DFT results

Crystal & Symmetry & System & Functional & Remark & Result & experimental value \\
\hline
monoclinic HfTa2C3 & P2/m & - & DFT (PBE) & doubtful: it includes the strain energy of another functional's geometry & formation energy -0.79 eV atom⁻¹ & - \\
post-perovskite CaIrO3 & - & - & DFT (PBEsol) & doubtful: it includes the strain energy of another functional's geometry & formation energy -1.75 eV atom⁻¹ & - \\
monoclinic ordered ZnS0.6Se0.4 & C2 & (100) surface, 13.0 Å thick & DFT (PBEsol) & - & surface formation energy 0.90 J m⁻² & - \\
monoclinic MgAl4 & C2/m & (001) surface, 12.5 Å thick & DFT (PBEsol) & - & average distance from each atom to its closest neighbor 2.849 angstrom; slab thickness between the outermost nuclei 11.24 angstrom; closest atom–atom distance 2.840 angstrom & - \\
Ni3S4 & Fd-3m & Ga substituting for Ni (6-fold site), 16.7% Ga & DFT (PBE) & - & density of states within about 0.4 eV of the Fermi energy 0.627 states/eV per atom & - \\
monoclinic ordered K2Se2.5S0.5 & Cm & - & PET-MAD-S 1.6 (machine-learned potential) & - & formation energy -0.96 eV atom⁻¹ & - \\
WSnTe3Se & C2/m & - & r2SCAN meta-GGA & doubtful: the cell and its end members may not have kept one structure & WSnTe4–WSnSe4 mixing energy (Imma endmembers as reference) 5.346 meV per atom & - \\
trigonal NiTeSe & P3m1 & - & DFT (PBEsol) & - & length of lattice vector a 3.696 angstrom; lattice constant c 4.905 angstrom; density 7.593 g/cc; average distance from each atom to its closest neighbor 2.457 angstrom; closest atom–atom distance 2.421 angstrom & NiTeSe (kitkaite, P-3m1): density 7.22 g/cm³ (calculated from X-ray cell) \\